Crystal, System, Functional, Remark, ΔV (vacuum above minus vacuum below) [V]
monolayer MoSe2 on a polar monolayer of α-In2Se3-type In2S3, "2×2 on √3×√3 cells, rotated by 30°, the polar layer strained to fit, the polar layer's dipole towards MoSe2, which lies on its fourfold side", optB86b-vdW, not checked against measurements, 1.481
"AlGaSe2Te monolayer of the α-In2Se3 structure type, stacked Se-Al-Te-Ga-Se upward from the bottom", "polar form = fourfold metal below, reversed form = fourfold metal above, evaluated at the polar form's lattice", DFT (PBEsol), not checked against measurements; the polar form is unstable, 1.296
PtS2 monolayer supported on a polar α-In2Se3-like Ga2Te3 monolayer, "2×2 top layer, 30° interlayer rotation, √3×√3 polar bottom layer strained to fit, its intrinsic dipole pointing away from PtS2 above its sixfold side", optB86b-vdW, "not checked against measurements; rough, as the gap is nearly or fully closed", -0.962
ZrS2 monolayer supported on a polar α-In2Se3-like In2Te3 monolayer, "2×2 top layer, 30° interlayer rotation, √3×√3 polar bottom layer strained to fit, its intrinsic dipole pointing away from ZrS2 above its sixfold side", HSE06-D3(BJ) on r²SCAN+rVV10 geometries, not checked against measurements, -1.141
monolayer H-MoTe2 on a polar CuBiP2S6 monolayer, "√3×√3 on 1×1 cells, rotated by 30°, the polar layer strained to fit, the polar layer's dipole towards H-MoTe2, which lies on its side with the Cu", optB86b-vdW, not checked against measurements, 0.337
monolayer HfS2 on a polar monolayer of CuGaP2Se6, "√3×√3 on 1×1 cells, rotated by 30°, the polar layer strained to fit, the polar layer's dipole away from HfS2, which lies on its side without the Cu", optB86b-vdW, "not checked against measurements; rough, as the gap is nearly or fully closed; the polarity is only the starting one, as the polar layer doesn't keep both", -0.237
an α-In2Se3-type monolayer of AlGaSeTe2 (Te-Al-Se-Ga-Te from the bottom), "the polar form is the one with its fourfold metal below, in the reversed form with its fourfold metal above, on the polar form's lattice", DFT (PBEsol), not checked against measurements; the polar form is unstable, 1.336